Simulation summary

We ran DFT (LDA) on Si2CGe(100) [#5] (d_slab = 6.9 Å) and found that its electron affinity (EA) is 4.65 eV. When Rb2RhF6(11-20) [#164] (d_slab = 5.9 Å) is calculated with DFT-PBEsol, the electron affinity (EA) is 5.48 eV. We ran GAM on the (001) surface of K2TeSe3 [P21/c] (6.3 Å film) and found that its electron affinity (EA) is 3.07 eV. We ran HSE12 on AlB3N4(11-20) [#160] (d_slab = 4.0 Å) and found that its electron affinity (EA) is 3.85 eV. We ran DFT-r2SCAN on S_I in a sheet of strontium hydride iodide (1 of 8 replaced) (remark: doubtful) and found that its electron affinity (EA) is 5.87 eV. We ran DFT-HSE06 on the (11-20) surface of Al2B3P4As [R3m] (6.9 Å film) and found that its electron affinity (EA) is 4.37 eV. When Fr2Ni3S4(110) [#69] (d_slab = 10.1 Å) is calculated with DFT-r2SCAN, the electron affinity (EA) is 3.45 eV. We ran DFT-HSE06 on NaLuO2(11-20) [#166] (d_slab = 9.9 Å) and found that its electron affinity (EA) is 1.40 eV. When the (11-20) surface of BaSrPBr [R3m] (4.5 Å film) is calculated with MS0, the electron affinity (EA) is 1.57 eV. We ran DFT-r2SCAN on Au_Cu in a sheet of Cu2SnCl6 (1 of 8 replaced) and found that its electron affinity (EA) is 5.04 eV. When Cs2Y2S3Te(11-20) [#156] (d_slab = 6.2 Å) is calculated with DFT-r2SCAN, the electron affinity (EA) is 2.00 eV. We ran r²SCAN+D4+SOC on Rb2LiAlH6(110) [#225] (d_slab = 5.6 Å) and found that its electron affinity (EA) is 1.45 eV. When CuIrS2(100) [#12] (d_slab = 17.5 Å) is calculated with DFT-r2SCAN, the electron affinity (EA) is 3.46 eV. We ran DFT-PBEsol on a nanosheet of TaMoReS6 and found that its electron affinity (EA) is 4.38 eV. We ran DFT-r2SCAN on KGeO6I(11-20) [#149] (d_slab = 10.1 Å) and found that its electron affinity (EA) is 5.45 eV. When the (11-20) surface of Al2NP [R3m] (5.2 Å film) is calculated with DFT-PBEsol, the electron affinity (EA) is 4.44 eV.